Calculated properties

crystal & case & functional & remark & result \\
\hline
the aqueous cleavage of the Si-H bond of Si-H at a corner of a ten-atom cage cut from silicon and capped with H, as on a (111) face (a cluster model of silicon) by water (helped by H3PO4) & 3 further explicit waters, etchant at 1 mol/L, associative path & r2SCAN-D4/SMD//B3LYP-D4 & this method missed its lab check; in ωB97M-V/SMD it lies below a neighboring minimum, so is no barrier from that side & Gibbs free energy of the first transition state (Si-O bond formation and H transfer) relative to the separated reactants at 25 °C 130.7 kJ/mol \\
Si–Si oxidation by HO2⁻(aq) in silicon modeled as the Si(SiH3)F2-SiH3 cluster & stepwise oxidation mechanism, +1 explicit H2O, 1 M etchant & ωB97M-V/C-PCM//B3LYP-D4 & this method missed its lab check; no saddle was found, so a constrained structure stands in for it; with so few waters the separated reactants lie too high, so the etchant seems too reactive & ΔG of TS1 for Si-O bond formation at 25 °C with respect to the separate reactants 14.3 kJ/mol \\
Si-H scission by HF2⁻ (aq., Si(OSiH3)2(SiH3)-H cluster for native Si oxide) & with 3 extra explicit water molecules and 1 M etchant, via an associative route & PBE0-D3(BJ)/SMD//B3LYP-D4 & this method missed its lab check & Gibbs free energy of the first transition state (Si-F bond formation and H transfer) relative to the separated reactants at 25 °C 55.0 kJ/mol; free energy of the adduct intermediate relative to the isolated reactants at 25 °C 39.2 kJ/mol; Gibbs free energy of TS2 (Si–H bond cleavage with H transfer) relative to the separated reactants at 25 °C 60.8 kJ/mol \\
wet-etch step in which aqueous F⁻ breaks the Si-O bond of the SiO2 cluster model SiF3-OSiH3 & with 6 extra explicit water molecules and 1 M etchant, via an associative route & LC-ωPBE-D3(BJ)/SMD//B3LYP-D4 & this method missed its lab check; no saddle was found, so a constrained structure stands in for it & ΔG of TS1 for Si-F bond formation at 25 °C with respect to the separate reactants 17.8 kJ/mol \\
wet-etch step in which aqueous OH⁻ breaks the Ga-As bond of the GaAs cluster model GaCl2(H2O)-AsH2 & 3 additional explicit water molecules, 1 M etchant, hydrolysis & r2SCAN-D4/SMD//B3LYP-D4 & this method missed its lab check; includes the metal's uptake of water; the metal may hold too few waters & free energy ΔG at 25 °C of the first activated complex, in which Ga-O forms as Ga-As breaks, taking the separated reactants as zero 39.6 kJ/mol; ΔG_INT relative to infinitely separated reactants (bond cleaved, no new group besides water bound to the metal), 25 °C 13.8 kJ/mol \\
aqueous cleavage of the Si-C bond of SiF3-CH2NH2 (a cluster model of a low-k film, as made or after a plasma) by HF2⁻ & with 3 extra explicit water molecules and 1 M etchant, via an associative route & PBE0-D3(BJ)/SMD//B3LYP-D4 & this method missed its lab check; no saddle was found, so a constrained structure stands in for it & ΔG of TS1 for Si-F bond formation at 25 °C with respect to the separate reactants 11.4 kJ/mol \\
wet-etch step in which aqueous HF2⁻ breaks the Si-Ge bond of the SiGe cluster model SiHF2-GeH3 & with 3 extra explicit water molecules and 1 M etchant, via an associative route & ωB97M-V/SMD//B3LYP-D4 & this method missed its lab check & ΔG of TS1 for Si-F bond formation at 25 °C with respect to the separate reactants 18.0 kJ/mol \\